First-principles data

Compound	Space group	Case	Functional	Result
ordered Mg₁.₇₅Zn₀.₂₅Sn	P4̄3m, cubic	-	r²SCAN	lowest zone-center optical phonon frequency (negative if imaginary) 51.59 1/cm
SrPd₂SiP	I4mm, tetragonal	on the lattice of SrPd2GeP	HSE06	lowest zone-center optical phonon frequency (negative if imaginary) 82.26 1/cm
yttrium germanide YGe₂	P6/mmm, hexagonal	on the lattice of YSi2	PET-OMat-S (machine-learned potential)	lowest zone-center optical phonon frequency (negative if imaginary) -64.65 1/cm
Y-Pt-Ga compound Y₃Pt₂Ga	P4/mmm, tetragonal	-	PET-OMat-S (machine-learned potential)	lowest zone-center optical phonon frequency (negative if imaginary) 48.07 1/cm
TaNbW2C2	P3m1	-	PBEsol	lowest zone-center optical phonon frequency (negative if imaginary) 76.26 1/cm; phonon-limited basal-plane resistivity at 300 K 11.86 uOhm cm; ρph(300 K) along c 9.330 uOhm cm; EPC constant λ 0.326; electron mean free path λ (300 K) 10.42 nm
MgGeP₂	P4̄m2, tetragonal	-1% uniaxial strain along [100]	PET-OMat-S (machine-learned potential)	lowest zone-center optical phonon frequency (negative if imaginary) 100.9 1/cm
In3Al2Bi2	C2/m	-	PBEsol	lowest zone-center optical phonon frequency (negative if imaginary) 38.15 1/cm
chromium selenide CrSe₂	Pa3̄, cubic	-	r²SCAN	lowest zone-center optical phonon frequency (negative if imaginary) 93.85 1/cm
InAl₃SbAs₃	P3m1, trigonal	on the lattice of GaAl3SbAs3	r²SCAN	lowest zone-center optical phonon frequency (negative if imaginary) 40.41 1/cm
K3SbTe4	I-43m	-	r²SCAN	lowest zone-center optical phonon frequency (negative if imaginary) 37.79 1/cm
niobium cobalt silicide NbCoSi	F4̄3m, cubic	-	PBEsol	lowest zone-center optical phonon frequency (negative if imaginary) 293.2 1/cm; direction-averaged lattice contribution to the thermal conductivity at 300 K 40.38 W/mK; average lattice thermal conductivity of the isotopically pure crystal at 300 K 40.65 W/mK
cesium magnesium silver sulfide CsMgAgS₂	Cmme, orthorhombic	-3% biaxial strain in the (010) plane	PBEsol	lowest zone-center optical phonon frequency (negative if imaginary) 27.53 1/cm
CoPt8	I4/mmm	at 15 GPa	PBEsol	lowest zone-center optical phonon frequency (negative if imaginary) 104.1 1/cm
Y-Ni-Al compound YNi₃Al₂	Cmmm, orthorhombic	-	PBEsol	lowest zone-center optical phonon frequency (negative if imaginary) 93.60 1/cm; EPC constant λ 0.395; electron mean free path λ (300 K) 6.148 nm
Al₃PAs₂	I4̄m2, tetragonal	-	PET-OMat-S (machine-learned potential)	lowest zone-center optical phonon frequency (negative if imaginary) 89.85 1/cm
LaFeGe3	I4mm	-2.25% biaxial strain in the (001) plane, other dimensions held	PBEsol	lowest zone-center optical phonon frequency (negative if imaginary) 115.2 1/cm